Computed values

- PtB26N27 [#1]: r2SCAN+rVV10 D_calc 2.91 g cm⁻³, signed distance to the hull of all other phases (positive above) 109 meV atom⁻¹, cohesive energy 6.79 eV/atom
- beta-Ti2Se(101): r²SCAN surface energy per unit area 1.5 J/m²
- CuV(PO4)2 [#11]: r2SCAN+U+rVV10 D_calc 3.85 g cm⁻³, signed distance to the hull of all other phases (positive above) 33 meV atom⁻¹
- TaMo2B2 [#65]: r²SCAN elastic shear modulus 201 GPa, modulus of elasticity in tension 495 GPa
- Ir3Si [I4/mcm]: r²SCAN average formation energy E_f for a vacancy set 1.66 eV
- TiV3C2As2 [P3m1], (01-11) surface: GGA-PBEsol surface energy per unit area 2.1 J/m²
- RbGaO2 [#61]: r²SCAN elastic shear modulus 33 GPa, modulus of elasticity in tension 85 GPa
- Cu2CdSnTe3S [Cm]: HSE valence band complexity factor N_v*K* from HSE06 0.9, hole mass m_h along the lowest-mass direction with the HSE06 hybrid functional 0.26 mₑ, HSE06-calculated hole mass m_h along the highest-mass direction 1.29 mₑ, smallest HSE06 direct gap between the top two valence bands near the band edge 0.05 eV, assured HSE06 complexity factor for holes 0.9, assured DOS mass m_d* for holes from HSE06 0.46 mₑ
- Zr2PbC MAX phase(0001): the study of adsorption in HSE06+D4 (starting from r2SCAN's structures) HSE06+D4 adsorption energy of hydrogen -1.67 eV
- Sr6In2O(211) [#225]: r²SCAN surface energy per unit area 0.5 J/m²
- SrMg7Zn8Si16As32 [#82]: r2SCANh bandgap calculated with spin–orbit coupling (SOC) 1.84 eV, D_calc 4.15 g cm⁻³, signed distance to the hull of all other phases (positive above) 47 meV atom⁻¹
- ordered CdTe0.2S0.8 [#119]: HSE theoretical energy band gap 1.3 eV; vs observed: CdTe0.2S0.8 (alloy, wurtzite, P63mc): optical gap = 2.0 eV (film, direct allowed transition, optical transmission)
- Cd2Si2SbAs3 [C2]: r2SCAN+rVV10 D_calc 5.18 g cm⁻³, signed distance to the hull of all other phases (positive above) 35 meV atom⁻¹, cohesive energy 3.15 eV/atom
- double perovskite Sr2AlSbO6, temperature: 1600: PET-MAD, by classical dynamics at 300 K coefficient of linear thermal expansion (CLTE) at room temperature from MD simulations using a universal machine-learning potential 12.3 ppm/°C
- Cu3Au2(103) [#139]: r²SCAN WF 4.7 eV
- InAl3P4 [P-43m], Cr on Al's site: the study of a defect (r2SCAN, against HSE06's band edges) defect formation enthalpy at mid-gap E_F under the growth conditions most favourable to the defect 1.47 eV
- HfZrNiP(100) [#11], no spin: r²SCAN WF 4.2 eV
- Li12Fe4SbO3(HPO4)3(PO4)4(OH) [#1]: r2SCAN+U formation energy per atom -2.2 eV/atom
- Hg2CdSe2S(310) [#8]: r2SCAN+rVV10 surface energy per unit area 0.4 J/m²
- Eu5Zr3S12 [P-62m]: r²SCAN incompressibility 66 GPa
- Al42C18N18S [#157], no spin: r²SCAN mean atomic volume 11 Å3/atom
- GaAl2N3 [Cmc21]: r2SCAN+rVV10 total magnetic moment per atom 0.0 Bohr magnetons per atom
- D024 HfPd3 [P63/mmc]: r2SCAN+rVV10 incompressibility 205 GPa
- SrBi3(111) [#221]: r²SCAN (remark: on (111), O next to Sr, H to Bi) r²SCAN barrier height ΔE‡ for dissociating adsorbed H2O 1.35 eV, ΔE‡_diss from H2O(g) (r²SCAN) 0.66 eV, energy of the H2O dissociation transition state with the r2SCAN functional 0.662 eV